the surface reaction cyclo[CH(SiI$_2$)CHCHCHCH]* → (C5H5)* + SiI$_2$* over the Co/Si-terminated (100) plane of CoSi was studied in harmonic transition-state theory on RPBE//rev-vdW-DF2 (remark: a bond is so stretched that an adsorbate may be little more than its pieces; the barrier may be far too high, as the path may not begin at the reactant's lowest pose), where its log10 of the forward rate constant in s⁻¹ (200 °C) equals 6.0, its log10 of the forward rate constant in s⁻¹ (300 °C) equals 7.3 and its log10 of the forward rate constant in s⁻¹ (400 °C) equals 8.3.

Within DD-r2SCAN, a copper substitutional on hafnium in HfZrO$_4$ in Pc (ordered alloy, ground-state structure in each charge state) (remark: the supercell may bias an open shell's anisotropy; not checked against measurements) is found to have a slope of the formation energy with tensile biaxial strain in the (001) plane (charge -2, Fermi level at the valence band top) of 29 meV/% and a slope of the formation energy with tensile strain under uniaxial stress along [100] (charge -2, Fermi level at the valence band top) of 36 meV/%.

Al–vacancy pair on the V sublattice in Al$_3$V in I4/mmm (Strukturbericht D0_22) was studied in r2SCAN (remark: this method missed its lab check on diffusion in compounds; uses lower magnetic states in which it wasn't relaxed), where its effective formation energy (stoichiometric crystal at 300 °C) equals 3.36 eV.

a polar o-phase (Pca21) HfO$_2$ (101) film with 12 layers of metal ions and vacuum on both sides (polarization along the c axis, (1×2) surface cell, 1 O²⁻ added to the positive side and 1 removed from the negative side per 73 Å²) was studied in r2SCAN on r2SCAN+rVV10 geometries (remark: not checked against measurements), where its surface energy (mean of both faces) equals 1.91 J/m2, its energy relative to the bulk monoclinic (P21/c) phase equals 423.0 meV per cation, its energy of the crystal that it was cut from relative to the bulk monoclinic (P21/c) phase equals 61.7 meV per cation, its energy change from the bare film (per pair of charges put on the faces, negative if favorable) equals -2.944 eV and its vacuum level at the polarization's positive face minus that at its negative face equals 0.83 eV.

a polar Pca2_1 Hf$_{0.5}$Zr$_{0.5}$O$_2$(001) slab between the (110) faces of two tungsten electrodes shorted together (8-cation-layer monodomain film, cation-ordered, sharp interfaces, bcc W electrodes strained to the film lattice, 1/2 excess F per terminal cation at the top interface, P referenced to cubic fluorite and directed away from the top electrode) was studied in LDA on r2SCAN+rVV10 geometries (remark: the same calculation in HSE06 missed its lab check), where its electron barrier (interface that the polarization points away from) equals 1.16 eV, its electron barrier (interface that the polarization points toward) equals 1.56 eV, its hole barrier (interface that the polarization points away from) equals 2.83 eV and its hole barrier (interface that the polarization points toward) equals 2.44 eV.

Interstitial H (charge 0; as H on metal; nearest metals Zn at 1.6 Å, Zn at 1.7 Å, Zn at 2.8 Å, In at 2.9 Å and Zn at 3.4 Å) in amorphous indium-zinc oxide (1:3 In:Zn) was studied in LAK on r2SCAN geometries (remark: not checked against measurements; a learned potential made the glass; the structure isn't a minimum in HSE06; this form is never the stable one in HSE06), where its standard deviation of the whole ESR pattern from In, Ga and H hyperfine splittings equals 9.6 mT, its standard deviation of the whole ESR pattern from In, Ga and H hyperfine splittings (without the nucleus that adds most) equals 7.4 mT and its participation ratio of the spin (as a share of a cell of about 150 atoms) equals 0.086.

Within optB88-vdW//PBE0-D3(BJ), the gas-phase reaction CH3CHCCCH2 → CH3CCCCH + H2 (remark: the same calculation in ωB97M-V missed its lab check on main-group barriers) is found to have an activation enthalpy at 298 K (one step) of 310.1 kJ/mol.

Within HSE06, the +2 charge state of the peroxide created when holes self-trap in amorphous 3:1:2 In-Ga-Zn oxide (on atoms within a few Å of an O site at the top of the valence band, originally bonded to Zn at 1.97 Å, Zn at 1.99 Å, In at 2.09 Å, Zn at 2.17 Å) (remark: a learned potential made the glass; not checked against measurements, and a related check on crystals missed; one site in one model) is found to have a transition level below conduction band (+2/0) of 1.51 eV and a transition level above valence band (+2/0) of 0.80 eV.

Within RPBE, 3-atom Sb cluster on the Ta(110) surface (lowest-energy geometry found, no chemical reaction with the support) (remark: the same calculation in r2SCAN+rVV10 missed its lab check) is found to have a binding energy per atom against isolated adatoms (positive if bound) of -0.03 eV, an energy to detach one atom as an isolated adatom of -0.04 eV and a binding energy per atom against free atoms (positive if bound) of 3.97 eV.

An O atom (of a hydroxyl; neighbours Zn at 2.04 Å (which has 4 O), In at 2.23 Å (5 O), In at 2.41 Å (4 O); H at 0.984 Å; 0.98 Å from the defect) at interstitial H (charge -1; as a hydroxyl; nearest metals Zn at 2.6 Å, In at 2.7 Å, In at 2.7 Å, Zn at 2.9 Å and In at 2.9 Å) in amorphous In-Ga-Zn-O (In:Ga:Zn = 2:1:2) was studied in HSE06 ΔSCF on r2SCAN geometries (remark: a learned potential made the glass; it may ionize in a larger cell; metals trap two of the electrons, and in HSE06 such forms are almost never as stable as charge +1; without the cell's charged background, about 0.2 eV higher per unit of positive charge), where its core-level O 1s binding-energy shift (relative to its element's mean in the defect-free film) equals 0.92 eV.

Within HISS, near-interface oxygen vacancy in a-SiO$_2$/a-InGaZnO$_4$ (5.9 Å into the amorphous SiO2 from interface 2, total charge 0, reaction: Si-Si + H2O → Si-OH + H-Si) (remark: one path at one site in one model; not checked against measurements) is found to have a forward barrier of 2.09 eV, a reverse barrier of 2.08 eV and a reaction energy (final less initial state) of 0.00 eV.

An iridium substitutional on tungsten in 2H-WSe$_2$ was studied in HSE06, where its highest stable charge equals 1 e and its lowest stable charge equals -1 e.